Calculations on Ba2 K3 O6 Ru1 [C2/m] with r²SCAN yield a Néel temperature of 13 K, a magnetic transition temperature (MFA) of 18 K, an asymptotic Curie temperature of -25 K, a bandwidth of spin-wave excitations of 4.0 meV, a maximum spin wave speed c_max of 2.7 km/s and a minimum spin-wave velocity of 0.83 km/s.